crystal, system, functional, remark, result
hydroxylated (101) face of α-cristobalite SiO2 with 4.9 OH nm⁻² present as single silanols, "band of the C-H stretch of CH2 bonded to C and N (the lower in wavenumber of 2 such; one mode per cell) at the reacting site after the step O-H* + SiMe3(NEt2) → O-SiMe2(NEt2)* + CH4, 1.6 nm² cell", PBEsol, not checked against measurements; the product may have lower forms, I_IR per cell (E ⊥ surface) 8.4 km/mol
pristine Si(001)(2×1), "band of the antisymmetric stretch of H bonded to Ge and Si (one mode per cell) at the reacting site after the step Ge2H6(g) → Ge2H5* + H* (at the two atoms of one dimer (bare Si and bare Ge)), 2.4 nm² cell", rev-vdW-DF2, not checked against measurements; the product may have lower forms, I_IR per cell (E ⊥ surface) 120 km/mol
bare Ru(0001), "band of the symmetric C-H stretch of CH3 bonded to Si (one mode per cell) at the reacting site before the step SiMe3* → SiMe2* + Me* (earlier: SiMe3(NMe2) dissociates at its bond to NMe2), 1.0 nm² cell", PBEsol, not checked against measurements, I_IR per cell (E ⊥ surface) 11 km/mol
hydroxylated bixbyite Y2O3(111) surface with 3.1 bridging OH/nm², "band of the symmetric Mo-O stretch of O bonded to Mo and Y (one mode per cell) at the reacting site after the step O-H* + MoO2Cl2 → O-MoO2Cl* + HCl, 1.9 nm² cell", PBEsol, "not checked against measurements; the product may have lower forms; rough, from few k-points", IR intensity per cell summed over both in-plane directions 21 km/mol
otherwise hydrogen-covered germanium (110) face, "band of the bend of GeH bonded to three Ge (mixed with the Ge-B stretch of BH2 bonded to Ge; 7 modes per cell) at the reacting site after the step BH3(g) → BH2* + H* (at two bonded surface atoms (bare Ge and bare Ge)), 1.4 nm² cell", r2SCAN+rVV10, not checked against measurements; the product may have lower forms, I_IR per cell (E ⊥ surface) 4.3 km/mol
"ZrO2(-111) (monoclinic, clean surface)", "band of the rock of CH3 bonded to Si (the higher in wavenumber of 2 such; 3 modes per cell) at the reacting site after the step SiMe3(NMe2) → SiMe3* + NMe2*, 1.3 nm² cell", PBEsol, not checked against measurements; the product may have lower forms, I_IR per cell (E ⊥ surface) 7.3 km/mol
"α-Al2O3(0001) (hydroxylated, bridging OH: 15.3 nm⁻²)", "band of the O-H stretch of OH bonded to two Al (one mode per cell) at the reacting site after the step O-SiMe3* + Al2Me6 → O-Al2Me5* + SiMe4 (earlier: SiMe3(NMe2) binds at O-H and loses NMe2 as HNMe2), 1.4 nm² cell", rev-vdW-DF2, not checked against measurements; the product may have lower forms, I_IR per cell (E ⊥ surface) 5.1 km/mol
"NH2/NH-terminated β-Si3N4(0001) (6.0 NH2 nm⁻², 6.0 NH nm⁻²)", "band of the Ru-C stretch of CH bonded to two C and Ru (mixed with the Ru-C stretch of C bonded to three C and Ru; one mode per cell) at the reacting site after the step N-H* + Ru(EtCp)(dmpd) → N-Ru(EtCp)* + Hdmpd (dmpd = 2,4-dimethylpentadienyl), 1.5 nm² cell", r2SCAN+rVV10, "not checked against measurements; the product may have lower forms; less sure, as it couples to atoms that were held", I_IR per cell (E ⊥ surface) 2.4 km/mol